Simulation summary

HfZrO₄ [Pc, no. 7], Mg–C complex (Mg_Hf–C_O), polar orthorhombic phase, Hf and Zr in alternate (001) planes, charge -1, at a 3-fold site of O, C1 symmetry, local vibrational mode: the only one, mainly a stretch of O-C / PBEsol at r²SCAN's lattice (remark: its lab check passed, but had no case like this) / harmonic wavenumber 1049 cm⁻¹
rock-salt (B1) MgO in which 2 Mg are replaced by Hf and 2 Mg are removed, per 16 formula units, lowest arrangement found, stress-free, space group C2/m / r²SCAN+rVV10 (remark: not checked against measurements) / calculated energy gap 4.91 eV
monoclinic Ga₂O₃, Ti-on-Ga substitution (Ti_Ga), on the Ga site with 6 O neighbours at a mean 2.00 Å, net spin 0 μB at charge +1 and 1 μB at charge 0 / DD-r²SCAN / ε(+1/0) − E_v 3.99 eV / E_c − ε(+1/0) 1.55 eV
Si₂CN₄ [Aea2, no. 41], Ni-on-Si substitution (Ni_Si) / DFT-r2SCAN / number of unpaired electrons in the -1 charge state 3 / number of unpaired electrons in the -2 charge state 2 / local magnetic moment on the Ni atom in charge state -1, within its PAW sphere 1.82 μ_B / local magnetic moment on the Ni atom in charge state -2, within its PAW sphere 1.58 μ_B
a-Zr₂Al₂O₇, reaction Al-O + H2 → Al-H + H-O of one molecule with one Al-O bond, at one 1.73 Å bond picked as typical, with the attacked Al bonded to 4 O, and the leaving O to 2 Al and 1 Zr at angles of 117° and 130° to the bond / transition-state theory on r²SCAN+rVV10 (remark: not checked against measurements; a learned potential made the glass; other bonds change too; the search is unsure in glasses with a metal; rough, as the saddle's unstable mode wasn't resolved; the attacked bond doesn't fully break; no tunnelling or back reaction) / log10 of the reaction rate per bond in s⁻¹ at 400 °C, in equilibrium with the gas at 1 bar -11.4 / log10 of the reaction rate per bond in s⁻¹ at 900 °C, in equilibrium with the gas at 1 bar -3.9
F-terminated m-HfO₂(-111) (18.3 F nm⁻²), etch step HCl(g) → Cl (on 1 Hf) + H (on 1 O), with the surface's Hf-F and Hf-F formed, and O-Hf and Hf-F parted (HCl splitting its H-Cl bond, starting over Hf and O), 1.31 nm² cell / rev-vdW-DF2//r²SCAN+rVV10 (remark: not checked against measurements; a higher saddle may lie on the way; the saddle covers only a later part of the step; the surface is metastable, as it has a lower form) / intrinsic barrier from the adsorbed state 1.04 eV / energy of the transition state relative to the isolated reactants 0.75 eV / overall activation barrier (maximum energy increase from any state to a subsequent one) 1.04 eV
wurtzite GaN, vacancy–S complex (v_Ga–S_N), net spin 2 μB at charge 0 and 1 μB at charge -1 / HSE06 + one-dimensional multiphonon theory (remark: from an extrapolated curve; such values missed their lab check badly, and real capture can be far faster) / σ_n(T = 300 K) for direct multiphonon capture of an electron at a defect of charge 0 1.8e-20 cm² / σ_n(T = 150 K) for direct multiphonon capture of an electron at a defect of charge 0 5.4e-21 cm² / σ_n(T = 450 K) for direct multiphonon capture of an electron at a defect of charge 0 7.6e-20 cm² / direct multiphonon electron capture coefficient at 300 K for the defect in charge state 0 4.8e-13 cm³/s / local Arrhenius activation energy of the electron-capture cross-section σ_n at about 300 K, trap charge 0 before capture 0.08 eV
gas-phase dissociative ionization e⁻ + MoCl4(thf)2 → MoCl3(thf)2⁺ + Cl + 2 e⁻, thf: tetrahydrofuran / r²SCAN-D4//ωB97X-D3(BJ) (remark: not checked against measurements) / thermochemical threshold at 0 K 9.20 eV
Li and Ti co-doped wurtzite AlN (8.33% and 16.7% of cation sites, respectively), stress-free, one quasi-random Al36Ti8Li4N48 cell, uniform polarization reversal through the layered hexagonal structure / r²SCAN+rVV10 / mean anion–cation relative displacement 1.133 angstrom / average dynamical charge per anion along the switching path -3.03 e
indium gallium oxide (amorphous, 1 In per 5 Ga), Ga atom (bonded to 4 O; 3.75 Å from the defect) at an O vacancy with one H 3.2 Å away (charge -1; as H on metal; the missing O was bonded to 3 Ga; the metals nearest to the vacant site are Ga at 1.6 Å, In at 1.8 Å, Ga at 2.1 Å, Ga at 3.1 Å and Ga at 3.4 Å) / DFT-r2SCAN (remark: such values missed their lab check; a learned potential made the glass; metals trap two of the electrons, and in HSE06 such forms are almost never as stable as charge +1; the sign means little, as η is near 1) / ⁷¹Ga quadrupolar coupling constant C_Q 17.6 MHz / quadrupolar asymmetry 0.99
reaction Mo((CH3)3CN)2(N(CH3)2)2* → Mo((CH3)3CN)(N(CH3)2)2* + (CH3)3CN* on Si-terminated tetragonal MoSi2(112) precovered with 4.8 Cl per nm², 1.65 nm² cell / harmonic transition-state theory on rev-vdW-DF2 (remark: this method missed its lab check on clean surfaces' barriers; the surface itself rearranges; the layer rearranges into a higher form than its reference, and a lower one may exist; only an estimate, as no saddle converged; may be too fast, as any rise to the separated fragments isn't counted) / decadic logarithm of the forward rate coefficient in s⁻¹ at 200 °C -14.6 / decadic logarithm of the forward rate coefficient in s⁻¹ at 300 °C -10.0 / decadic logarithm of the forward rate coefficient in s⁻¹ at 400 °C -6.9 / decadic logarithm of the reactive sticking coefficient at 300 °C in the absence of blocking by the layer -21.4
face-centered cubic Au, interstitial C (Cᵢ), in the lowest form on its migration path / RPBE (remark: the same calculation in PBEsol missed its lab check) / principal value of the isotropic elastic dipole tensor, P (positive = expansive) 11.1 eV